DFT results

Calculations on AlIO₂₅Ta₈ in I4̄, #82 with G₀W₀@r2SCAN yield a holes' onset of fast impact ionisation by G0W0 of 8.0 eV, a lifetime of electrons 15 eV above the conduction bottom by G0W0 of 2.05 fs and a calculated band gap by G0W0, as the ionisation rates use it of 2.40 eV.